Computed values

[DD-PBE0 on HSE06 geometries] 4H-SiC, Si_i, 4H polytype, charge -1, spin 1/2, about C1 symmetry (remark: this charge is never the stable one): net spin magnetization summed over all C sites = 0.34 electrons, net spin magnetization summed over all Si sites = 0.66 electrons